Calculated properties

[BEEF-vdW] CoIrMo2 (space group P4/mmm), Mn_{Co} defect, 1-in-8 replacement: density of electronic states g(E) within roughly 0.4 eV on either side of the Fermi level = 0.824 states/eV per atom
[HSEsol] BCaRu (space group P4/nmm), V_{Ru}[0] defect, 24-atom host supercell: density of electronic states g(E) within roughly 0.4 eV on either side of the Fermi level = 0.410 states/eV per atom
[N12] AlCuNi2 (space group I4/mmm): density of electronic states g(E) within roughly 0.4 eV on either side of the Fermi level = 0.369 states/eV per atom
[N12] As2CsRu2 (space group I4/mmm): density of electronic states g(E) within roughly 0.4 eV on either side of the Fermi level = 0.773 states/eV per atom
[hybrid DFT (HSE06)] Sc5ZrRu6 (space group C2/m), Ti substituting for Sc (site 3 of 3), 1 in 10: density of electronic states g(E) within roughly 0.4 eV on either side of the Fermi level = 0.474 states/eV per atom
[DFT-PBEsol] AgCuGeTe4Zn (space group I-4), Cd_{Ag} defect, doped with 20% cadmium: density of electronic states g(E) within roughly 0.4 eV on either side of the Fermi level = 0.204 states/eV per atom
[MS-PBEl] beta1-AlCu3, Pd_{Al} defect, 1-in-8 replacement: density of electronic states g(E) within roughly 0.4 eV on either side of the Fermi level = 0.267 states/eV per atom
[DFT-PBEsol] CHf2N2Nb (space group I4mm), Ti_{Hf} defect (next to 4 C and 2 N), 1-in-10 replacement: density of electronic states g(E) within roughly 0.4 eV on either side of the Fermi level = 0.306 states/eV per atom
[rMS-RPBEl] Ge2Si5C (space group P3m1), Ga substituting for Si (site 3 of 5), 20% Ga: density of electronic states g(E) within roughly 0.4 eV on either side of the Fermi level = 0.147 states/eV per atom
[AM05] BiCoLa4Sb (space group Amm2): density of electronic states g(E) within roughly 0.4 eV on either side of the Fermi level = 0.700 states/eV per atom
[DFT (LDA)] AuCuIrNi5 (space group Immm) (remark: doubtful): density of electronic states g(E) within roughly 0.4 eV on either side of the Fermi level = 1.679 states/eV per atom
[DFT-PBEsol] B2La4NO4 (space group Cm): density of electronic states g(E) within roughly 0.4 eV on either side of the Fermi level = 0.346 states/eV per atom, energy relative to the composition-weighted average of La4B2N5 and La4B2O5 in their C2/m forms = -42.40 meV/atom